Calculated properties

| Crystal | Symmetry | Case | Functional | Remark | Result |
|---|---|---|---|---|---|
| ScInN2 | R-3m | +1.5% biaxial strain in the (0001) plane | DD-r2SCANH | - | calculated VBM–CBM gap 2.22 eV |
| ordered BeMg0.5Hg0.5Se2 | #82 | - | WC | - | atomic volume 21.6 Å^3/atom |
| Fe4HfMg | #216 | - | HISS | doubtful; without LO-TO splitting | highest-frequency Γ mode without LO–TO splitting 272 cm^-1 |
| B2AsP | #115 | - | HSE06 | - | calculated minimum vertical band gap 2.031 eV |
| Sc2ZrN3 | Immm | - | r2SCAN | - | atomic volume 11.6 Å^3/atom |
| 1T-TaSe2 | - | +1% uniaxial strain along [1-100] | rev-vdW-DF2 | - | DOS within ~0.2 eV of EF 0.541 states/eV per atom; mean Fermi velocity ⟨vF⟩ 5.038 10⁵ m/s; strain energy 0.940 meV per atom; tension-positive uniaxial stress 1.272 GPa |
| W2SO5 | #99 | - | LDA | doubtful: it includes the strain energy of another functional's geometry | heat of formation -2.03 eV atom⁻¹ |
| CdZn2Te3 | Cc | -0.75% biaxial strain in the (001) plane | r2SCAN | - | strain energy 1.010 meV per atom; average in-plane stress (tensile positive) -0.715 GPa |